Calculated properties

Compound; Space group; Theory; Theoretical band gap E_g [eV]
InAl3As3Sb; P3m1, no. 156; r²SCAN+rVV10+SOC; 0.6